Calculated properties

* reduced-density amorphous InGaZnO₄ (ρ = 4.75 g cm⁻³), O atom (bonded to 1 In, 1 Ga and 1 Zn; 2.95 Å from the defect) at interstitial H (charge -1; as H on metal; nearest metals Zn at 1.7 Å, In at 2.1 Å, Zn at 2.9 Å, In at 2.9 Å and Ga at 3.3 Å): LAK on r²SCAN geometries (remark: such values missed their lab check; a learned potential made the glass; usually not the lowest form at this charge) ¹⁷O quadrupolar coupling constant C_Q 4.28 MHz
* amorphous In-Ga mixed oxide with a molar In-to-Ga ratio of 1:5, O atom (bonded to 3 Ga; 2.64 Å from the defect) at an O vacancy holding one H (charge +1; as H on metal; the missing O was bonded to 3 Ga; nearest metals Ga at 1.9 Å, Ga at 2.1 Å, Ga at 2.3 Å, In at 3.0 Å and Ga at 3.4 Å): HSE06 on r²SCAN geometries (remark: such values missed their lab check; a learned potential made the glass) ¹⁷O quadrupolar coupling constant C_Q 6.29 MHz
* amorphous In-Zn mixed oxide with a molar In-to-Zn ratio of 2:1, O atom (bonded to 2 In and 1 Zn; to 3 In and 1 Zn without the defect; 2.64 Å from the defect) at interstitial H (charge -1; as H on metal; nearest metals In at 1.8 Å, In at 1.9 Å, Zn at 2.9 Å, In at 3.0 Å and Zn at 3.4 Å): r2SCAN meta-GGA (remark: such values missed their lab check; a learned potential made the glass; usually not the lowest form at this charge) ¹⁷O quadrupolar coupling constant C_Q -2.26 MHz, EFG tensor asymmetry 0.23
* amorphous In-Ga mixed oxide with a molar In-to-Ga ratio of 1:2, O atom (bonded to 1 In and 3 Ga; to 3 Ga without the defect; 3.36 Å from the defect) at an O vacancy (charge 0; the missing O was bonded to 1 In and 3 Ga; nearest metals In at 1.8 Å, Ga at 1.9 Å, Ga at 2.3 Å, Ga at 2.3 Å and Ga at 3.2 Å): HSE06 on r²SCAN geometries (remark: such values missed their lab check; a learned potential made the glass) ¹⁷O quadrupolar coupling constant C_Q 2.40 MHz
* amorphous phase of In-Ga-Zn-O with 2:1:1 cation stoichiometry, O atom (bonded to 1 Ga and 2 Zn at 1.83 to 1.96 Å), defect-free, melt-quenched sample 7: LAK on r²SCAN geometries (remark: such values missed their lab check; a learned potential made the glass) ¹⁷O quadrupolar coupling constant C_Q 4.97 MHz
* amorphous phase of In-Ga-Zn-O with 1:1:2 cation stoichiometry, O atom (bonded to 1 In, 1 Ga and 1 Zn; 2.94 Å from the defect) at interstitial H (charge -1; as H on metal; nearest metals Zn at 1.7 Å, In at 1.9 Å, Ga at 2.9 Å, Zn at 3.4 Å and Zn at 3.5 Å): LAK on r²SCAN geometries (remark: such values missed their lab check; a learned potential made the glass; usually not the lowest form at this charge) ¹⁷O quadrupolar coupling constant C_Q 5.00 MHz
* amorphous In-Zn oxide (In:Zn = 1:1), O atom (bonded to 3 In and 1 Zn; 3.86 Å from the defect) at interstitial H (charge +1; as a hydroxyl; nearest metals Zn at 2.5 Å, In at 2.6 Å, In at 2.6 Å, Zn at 2.6 Å and Zn at 2.9 Å): LAK on r²SCAN geometries (remark: such values missed their lab check; a learned potential made the glass; includes a lasting rearrangement of the glass) ¹⁷O quadrupolar coupling constant C_Q 1.92 MHz
* amorphous In2O3, O atom (of a hydroxyl; neighbours In at 2.13 Å (which has 6 O), In at 2.29 Å (6 O), In at 2.36 Å (6 O); H at 0.997 Å; 1.0 Å from the defect) at interstitial H (charge -1; as a hydroxyl; nearest metals In at 2.6 Å, In at 2.7 Å, In at 2.8 Å, In at 2.9 Å and In at 2.9 Å): LAK on r²SCAN geometries (remark: such values missed their lab check; a learned potential made the glass; it may ionize in a larger cell; metals trap two of the electrons, and in HSE06 such forms are almost never as stable as charge +1; includes a lasting rearrangement of the glass) ¹⁷O quadrupolar coupling constant C_Q -4.59 MHz, EFG tensor asymmetry 0.23
* amorphous phase of In-Ga-Zn-O with 3:1:1 cation stoichiometry, O atom (neighbours Ga at 1.92 Å (which has 4 O), Zn at 1.99 Å (4 O), In at 2.15 Å (5 O), In at 2.48 Å (6 O); 2.55 Å from the defect) at an O vacancy (charge 0; the missing O was bonded to 2 In, 1 Ga and 1 Zn; nearest metals In at 1.4 Å, Ga at 1.7 Å, Zn at 2.5 Å, In at 2.5 Å and In at 3.7 Å): r2SCAN meta-GGA (remark: such values missed their lab check; a learned potential made the glass) ¹⁷O quadrupolar coupling constant C_Q 2.79 MHz, EFG tensor asymmetry 0.68
* amorphous phase of In-Ga-Zn-O with 3:1:2 cation stoichiometry, O atom (bonded to 1 Ga and 3 Zn; 3.49 Å from the defect) at interstitial H (charge -1; as a hydroxyl; nearest metals Zn at 2.2 Å, In at 2.5 Å, In at 2.7 Å, Ga at 3.3 Å and Ga at 3.3 Å): r2SCAN meta-GGA (remark: such values missed their lab check; a learned potential made the glass; the structure isn't a minimum in HSE06; it may ionize in a larger cell; metals trap two of the electrons, and in HSE06 such forms are almost never as stable as charge +1; includes a lasting rearrangement of the glass) ¹⁷O quadrupolar coupling constant C_Q 3.38 MHz, EFG tensor asymmetry 0.68
* Ga₂O₃ in the amorphous phase, O atom (bonded to 4 Ga at 1.83 to 2.13 Å), defect-free, melt-quenched sample 2: HSE06 on r²SCAN geometries (remark: such values missed their lab check; a learned potential made the glass) ¹⁷O quadrupolar coupling constant C_Q -3.36 MHz
* amorphous In-Zn mixed oxide with a molar In-to-Zn ratio of 1:3, O atom (bonded to 2 In and 2 Zn; 2.96 Å from the defect) at interstitial H (charge -1; as H on metal; nearest metals Zn at 1.6 Å, Zn at 1.9 Å, In at 2.9 Å, Zn at 3.0 Å and Zn at 3.0 Å): LAK on r²SCAN geometries (remark: such values missed their lab check; a learned potential made the glass; usually not the lowest form at this charge) ¹⁷O quadrupolar coupling constant C_Q -1.92 MHz
* amorphous In-Ga-Zn oxide (In:Ga:Zn = 10:1:1), O atom (bonded to 3 In and 1 Zn; 3.36 Å from the defect) at interstitial H (charge -1; as H on metal; nearest metals In at 1.8 Å, In at 2.0 Å, Ga at 3.2 Å, In at 3.3 Å and Zn at 3.5 Å): r2SCAN meta-GGA (remark: such values missed their lab check; a learned potential made the glass; usually not the lowest form at this charge) ¹⁷O quadrupolar coupling constant C_Q 1.70 MHz, EFG tensor asymmetry 0.56
* amorphous phase of In-Ga-Zn-O with 1:1:4 cation stoichiometry, O atom (bonded to 1 In, 1 Ga and 2 Zn at 1.81 to 2.44 Å), defect-free, melt-quenched sample 3: r²SCAN with semicore states (remark: such values missed their lab check; a learned potential made the glass) ¹⁷O quadrupolar coupling constant C_Q 3.76 MHz
* amorphous In-Ga-Zn oxide (In:Ga:Zn = 1:3:6), O atom (bonded to 1 In, 1 Ga and 2 Zn; 2.59 Å from the defect) at an O vacancy holding one H (charge -1; as H on metal; the missing O was bonded to 1 In, 2 Ga and 1 Zn; nearest metals Ga at 1.7 Å, Ga at 1.7 Å, Zn at 1.9 Å, In at 2.6 Å and Ga at 3.2 Å): HSE06 on r²SCAN geometries (remark: such values missed their lab check; a learned potential made the glass; metals trap two of the electrons, and in HSE06 such forms are almost never as stable as charge +1) ¹⁷O quadrupolar coupling constant C_Q -2.73 MHz
* amorphous In-Ga oxide (In:Ga = 1:1), O atom (bonded to 2 In and 1 Ga; to 1 In and 2 Ga without the defect; 2.72 Å from the defect) at an O vacancy (charge +2; the missing O was bonded to 1 In and 2 Ga; nearest metals In at 2.1 Å, Ga at 2.2 Å, Ga at 2.3 Å, Ga at 2.7 Å and Ga at 3.2 Å): r2SCAN meta-GGA (remark: such values missed their lab check; a learned potential made the glass; includes a lasting rearrangement of the glass) ¹⁷O quadrupolar coupling constant C_Q 5.89 MHz, EFG tensor asymmetry 0.67
* amorphous Ga-Zn oxide (Ga:Zn = 1:1), O atom (bonded to 1 Ga and 3 Zn; 3.68 Å from the defect) at an O vacancy holding one H (charge -1; as H on metal; the missing O was bonded to 1 Ga and 3 Zn; nearest metals Ga at 1.5 Å, Zn at 1.7 Å, Zn at 1.8 Å, Zn at 2.0 Å and Ga at 3.3 Å): LAK on r²SCAN geometries (remark: such values missed their lab check; a learned potential made the glass; metals trap two of the electrons, and in HSE06 such forms are almost never as stable as charge +1) ¹⁷O quadrupolar coupling constant C_Q 1.71 MHz
* amorphous In-Ga-Zn oxide (In:Ga:Zn = 1:3:2), O atom (bonded to 2 Ga and 1 Zn; 3.96 Å from the defect) at an O vacancy (charge +2; the missing O was bonded to 1 In, 1 Ga and 2 Zn; nearest metals In at 2.4 Å, Zn at 2.5 Å, Zn at 2.8 Å, Ga at 3.0 Å and Ga at 3.3 Å): LAK on r²SCAN geometries (remark: such values missed their lab check; a learned potential made the glass) ¹⁷O quadrupolar coupling constant C_Q 5.57 MHz
* amorphous In-Ga-Zn oxide (In:Ga:Zn = 5:1:6), O atom (bonded to 1 In and 3 Zn; 3.62 Å from the defect) at an O vacancy (charge 0; the missing O was bonded to 2 In and 1 Ga; nearest metals Ga at 1.5 Å, In at 1.8 Å, Zn at 3.2 Å, In at 3.3 Å and Zn at 3.4 Å): LAK on r²SCAN geometries (remark: such values missed their lab check; a learned potential made the glass; includes a lasting rearrangement of the glass) ¹⁷O quadrupolar coupling constant C_Q 1.92 MHz
* amorphous phase of In-Ga-Zn-O with 1:4:1 cation stoichiometry, O atom (neighbours Ga at 1.84 Å (which has 5 O), Zn at 1.99 Å (4 O), In at 2.20 Å (6 O), In at 2.52 Å (6 O); 3.57 Å from the defect) at interstitial H (charge -1; as H on metal; nearest metals Ga at 1.6 Å, Ga at 2.2 Å, Ga at 3.2 Å, Ga at 3.3 Å and In at 3.4 Å): r2SCAN meta-GGA (remark: such values missed their lab check; a learned potential made the glass; usually not the lowest form at this charge; includes a lasting rearrangement of the glass) ¹⁷O quadrupolar coupling constant C_Q -3.65 MHz, EFG tensor asymmetry 0.21
* amorphous Ga-Zn mixed oxide with a molar Ga-to-Zn ratio of 2:1, O atom (bonded to 2 Ga and 2 Zn; to 1 Ga and 2 Zn without the defect; 3.93 Å from the defect) at interstitial H (charge -1; as H on metal; nearest metals Zn at 1.7 Å, Zn at 1.8 Å, Zn at 1.9 Å, Ga at 3.1 Å and Ga at 3.5 Å): LAK on r²SCAN geometries (remark: such values missed their lab check; a learned potential made the glass; usually not the lowest form at this charge; includes a lasting rearrangement of the glass) ¹⁷O quadrupolar coupling constant C_Q 2.88 MHz
* amorphous In-Ga mixed oxide with a molar In-to-Ga ratio of 3:1, O atom (bonded to 4 In; 2.47 Å from the defect) at interstitial H (charge +1; as a hydroxyl; nearest metals In at 2.7 Å, In at 2.8 Å, In at 2.8 Å, In at 3.0 Å and In at 3.0 Å): HSE06 on r²SCAN geometries (remark: such values missed their lab check; a learned potential made the glass; includes a lasting rearrangement of the glass) ¹⁷O quadrupolar coupling constant C_Q 2.69 MHz
* amorphous phase of In-Ga-Zn-O with 4:2:3 cation stoichiometry, O atom (bonded to 2 In and 2 Zn at 1.98 to 2.25 Å), defect-free, melt-quenched sample 3: r2SCAN meta-GGA (remark: such values missed their lab check; a learned potential made the glass; the sign means little, as η is near 1) ¹⁷O quadrupolar coupling constant C_Q -2.08 MHz, EFG tensor asymmetry 0.99
* amorphous In-Ga-Zn oxide (In:Ga:Zn = 3:2:1), O atom (bonded to 2 In and 1 Ga; 3.18 Å from the defect) at an O vacancy (charge +2; the missing O was bonded to 2 In and 1 Ga; nearest metals In at 2.2 Å, Ga at 2.3 Å, In at 2.6 Å, In at 3.0 Å and Ga at 3.4 Å): HSE06 on r²SCAN geometries (remark: such values missed their lab check; a learned potential made the glass) ¹⁷O quadrupolar coupling constant C_Q 4.38 MHz